Simulation summary

Task: estimate the r²SCAN+rVV10 result for an M-phase (P21/c) ZrO<sub>2</sub> (001) film with 6 layers of metal ions and vacuum on both sides (2×1 cell, bare faces, 1 calcium in place of zirconium and 1 oxygen vacancy per 54 Å² cell, dopants in the first cation layer from the surface) (remark: not checked against measurements).
Answer: mean effective coordination number (ECoN) of Ca 4.0, average bond length around calcium 2.290 Å, average q<sub>Bader</sub>(Ca) 1.60 e, minimum Ca–oxygen vacancy separation 2.33 Å and mean Δ(bond vector) far from dopants 0.04 Å